{"formula": "B1 magnesium oxide", "xc": "PBEsol", "lattice constant a [Å]": 4.216, "density [g/cm³]": 3.571, "mean distance to the nearest neighbour [Å]": 2.108, "shortest distance between two atoms [Å]": 2.108, "observed": "a = 4.2 Å (periclase, fully sintered), density = 3.584 g/cm³ (rock salt, 298 K, X-ray density)"}
{"formula": "InSc2N3 (11-20)", "sg": "P3m1, No. 156", "case": "6.9 Å thick", "xc": "HSE06", "calculated smallest direct gap [eV]": 2.298}
{"formula": "WMo2S6", "sg": "Cm", "case": "sheet, 1 layer", "xc": "PBE+D3(BJ)", "cleavage energy [J/m²]": 0.53}
{"formula": "paraelectric antimony sulfoiodide", "case": "Se_I center, on 1 of 8 sublattice sites", "xc": "r²SCAN+D3(BJ)", "lattice constant a [Å]": 8.631, "lattice constant b [Å]": 4.062, "lattice constant c [Å]": 10.18, "mean distance from the doped site to its 2 nearest neighbours [Å]": 2.765, "change in volume per atom [%]": -1.251}
{"formula": "ordered AlSb0.75As0.25", "sg": "P-43m, No. 215", "xc": "r²SCAN+D3(BJ)", "calculated band gap [eV]": 1.16}
{"formula": "TiSn3S7Se", "sg": "Cm, No. 8", "case": "2D form, number of layers: 2", "xc": "r²SCAN+rVV10", "remark": "doubtful", "electron affinity [eV]": 6.03}
{"formula": "Pb3STe2", "sg": "I4/mmm, No. 139", "xc": "PBEsol", "energy of formation [eV per atom]": -0.39}
{"formula": "HgZnSe2", "sg": "P3m1", "xc": "PET-MAD-S 1.6 (machine-learned potential)", "volume [Å³ per atom]": 26.1}